DFT results

Calculations on the iron–ruthenium neutral-atom pair in isolation (lowest electronic state found) with scalar-relativistic r2SCAN yield a relative energy E_rel of the second-lowest vs. the lowest electronic configuration found at 0.7 Å of 0.76 eV, a relative energy E_rel of the second-lowest vs. the lowest electronic configuration found at 0.8 Å of 0.71 eV, a relative energy E_rel of the second-lowest vs. the lowest electronic configuration found at 0.9 Å of 0.33 eV, a relative energy E_rel of the second-lowest vs. the lowest electronic configuration found at 1 Å of 0.18 eV, a relative energy E_rel of the second-lowest vs. the lowest electronic configuration found at 1.1 Å of 0.01 eV and a relative energy E_rel of the second-lowest vs. the lowest electronic configuration found at 1.2 Å of 0.08 eV.
Calculations on the reaction HI* + O* → OH* + I* on Si-terminated NbSi2(10-12) with RPBE//rev-vdW-DF2 (remark: the surface itself rearranges) yield an activation energy Ea (reference: reactants adsorbed separately) of 0.08 eV.
Calculations on amorphous TaN with one added Be atom (relaxed from the largest voids, mean over sites) with DFT-r2SCAN (remark: this method missed its lab check; a learned potential made the glass; single hops understate the barrier to diffusion) yield a lowest barrier for a single hop of 1.26 eV and a solution energy at the transition state of the lowest-barrier hop (bulk Be reference) of 0.88 eV.
Calculations on the reaction Hf(NEtMe)4 → Hf(NEtMe)3* + NEtMe* (dissociative adsorption) on clean (10-10) facet of wurtzite-phase ZnO (1.34 nm² cell) with r2SCAN+rVV10 (remark: crowded by its periodic images; other bonds change too; the saddle covers only a later part of the step) yield a difference in zero-point energy between the transition state and the adsorbed state of -0.05 eV and a ZPE correction to the transition state energy, referenced to the separated reactants of -0.03 eV.
With transition-state theory on optB88-vdW//r2SCAN+rVV10, we obtain for the reaction Ru(PhEt)(Et-chd) → Ru(PhEt)* + Et-chd* (Ru(PhEt)(Et-chd) = (1-ethyl-1,4-cyclohexadiene)(ethylbenzene)ruthenium) at a full inhibitor layer of acetic acid (bound by AcOH → C2H3O2* + ½ H2; 7.6 per nm²) on clean ruthenium (0001) surface (1.57 nm² cell, gas at 10 Pa) (remark: not checked against measurements; a structure isn't fully relaxed; a surface atom is drawn up, over an unknown barrier; from a constrained structure, not a true saddle; its electronic state is in doubt; the final products' energy is unknown; with estimated vibrations) a log10 of the net rate per site in s⁻¹ at 150 °C, ignoring competing reactions of -64.5, a log10 of the net rate per site in s⁻¹ at 250 °C, ignoring competing reactions of -52.2 and a log10 of the net rate per site in s⁻¹ at 350 °C, ignoring competing reactions of -43.9.
Calculations on the reaction Hf(MeCp)2Me(OMe) → Hf(MeCp)2(OMe)* + Me* (Hf(MeCp)2Me(OMe) = methoxo(methyl)bis(methylcyclopentadienyl)hafnium) at a full inhibitor layer of butanal (bound by butanal → C4H7O* + ½ H2; 4.0 per nm²) on clean tungsten (110) surface (1.48 nm² cell, gas at 10 Pa) with transition-state theory on rev-vdW-DF2//r2SCAN+rVV10 (remark: not checked against measurements; an unconfirmed saddle; the product can fall back, so it assumes a further step that takes 1 s; with estimated vibrations) yield a log10 of the net rate per site in s⁻¹ at 150 °C, ignoring competing reactions of -32.3, a log10 of the net rate per site in s⁻¹ at 250 °C, ignoring competing reactions of -29.4 and a log10 of the net rate per site in s⁻¹ at 350 °C, ignoring competing reactions of -27.5.
Calculations on tetragonal (P42/nmc) Hf0.5Zr0.5O2 with Zn on 3.12% of the cation sites and compensating vacancies on 1.56% of the O sites (stress-free, one quasi-random Zr16Hf15ZnO63 cell) with DFT-r2SCAN (remark: not checked against measurements) yield a calculated band gap (counting any defect levels) of 4.54 eV.
With r2SCAN ΔSCF on r2SCAN+rVV10 geometries, we obtain for a surface Ir atom (bonded to 9 Ir, and to N of the adsorbate; 0.1 Å above the adsorbate-free surface's top heavy atom) beside reacted SiMe3(NHSiMe3) (split into C4H13NSi2 (on Ir) and 2 × CH3 (on Ir)) on adsorbate-free Ir(111) (coverage 0.98 per nm²) (remark: its lab check passed, but had no case like this; other products may be lower) a binding energy of the Ir 4f7/2 photoemission line (zero at the Fermi level, calibrated using one measured line) of 60.78 eV, a ΔEB(Ir 4f7/2) relative to the substrate line of -0.03 eV, an initial-state contribution to the Ir 4f7/2 core-level shift relative to the substrate peak of -0.14 eV and a final-state term of ΔEB(Ir 4f7/2) relative to the substrate peak of 0.11 eV.